| Crystal | Symmetry | Functional | Remark | Magnetic moment per atom [μB per atom] |
|---|---|---|---|---|
| ZnFe8Nb3 | P3m1, trigonal | r2SCAN meta-GGA | - | 0.00 |
| Cu3RuMnAs | P2_1/m, monoclinic | r2SCAN meta-GGA | - | 0.00 |
| Nb2RuO6 | R3, rhombohedral | r2SCAN meta-GGA | - | 0.00 |
| PtIr3Sc3PaSb3Te | R3m, rhombohedral | r2SCAN meta-GGA | - | 0.00 |
| V6Sr8O19 | C2, monoclinic | r²SCAN+U | - | 0.00 |
| FeMo | R-3m, rhombohedral | r2SCAN meta-GGA | - | 0.00 |
| Ti2AlLa4KO12 | P4/mmm, tetragonal | B3LYP | - | 0.00 |
| MnInBO5 | C2/c | r²SCAN+U | - | 0.00 |
| RuCu2O4 | Imm2, orthorhombic | r2SCAN meta-GGA | - | 0.13 |
| NiMn4Si5 | P2_12_12_1, orthorhombic | r2SCAN meta-GGA | - | 0.00 |
| PtCoMn | Cm, monoclinic | r2SCAN meta-GGA | the magnetic order is undecided | 0.00 |
| FeMnSi5 | Imma, orthorhombic | r2SCAN meta-GGA | - | 0.00 |
| tetradymite-type Sb2Te2S | - | rVV10 | - | 0.00 |
| Fe3Te | P63/mmc | r2SCAN meta-GGA | - | 0.00 |
| ScCu5O4 | P2_1/c, monoclinic | r2SCAN meta-GGA | - | 0.00 |
| GaFe2Mn2Ge | P3m1, trigonal | r2SCAN meta-GGA | the magnetic order is undecided | 0.47 |
| CuNi3GeSi3 | Pm, monoclinic | r²SCAN+rVV10 | - | 0.00 |
| V2Pd4Au3 | Immm | r2SCAN meta-GGA | - | 0.00 |
| NbLaS4 | P2_1/c, monoclinic | r²SCAN+rVV10 | - | 0.00 |
| Mg3Ba2O5 | Pmmn, orthorhombic | r2SCAN meta-GGA | - | 0.00 |
| Ge2Bi5 | R-3m, rhombohedral | r²SCAN+rVV10 | - | 0.00 |
| Cu3Zn3In | P3m1 | r2SCAN meta-GGA | - | 0.00 |
| TiIn2C | P4/nmm | r2SCAN meta-GGA | - | 0.00 |
| CsTe3I | P4/nmm | r2SCAN meta-GGA | - | 0.00 |